{"formula": "amorphous InGaZnO4 of low density (4.75 g/cm³)", "case": "Zn atom (neighbours O at 1.84, 1.87 and 2.00 Å; nearest metal Zn at 2.93 Å), defect-free, quenched sample 8", "xc": "LAK ΔSCF on r2SCAN geometries", "remark": "not checked against measurements; a learned potential made the glass", "core-level Zn 2p binding-energy shift (relative to its element's mean in the defect-free film) [eV]": 0.47}